Q: What does MACE-MPA-0 (machine-learned potential) give for a (11-20)-oriented AuCuSn2 surface (P-3m1) (8.6 Å thick)?
A: The specific surface energy is 0.60 J/m^2.

Q: What does r2SCAN give for EuPbS2 (R-3m) (remark: doubtful: it includes the strain energy of another functional's geometry)?
A: The formation energy is -1.56 eV atom⁻¹.

Task: estimate the PBEsol result for Li2Ga2Te3Se (Fmm2).
Answer: transverse wave speed cT in a polycrystalline solid 1.672 km/s and ΘD (elastic) 185.1 K

Q: What does LDA give for TiPt3SSe7 (Pm) (remark: doubtful)?
A: The N(E) within ~0.4 eV of EF is 0.246 states/eV per atom.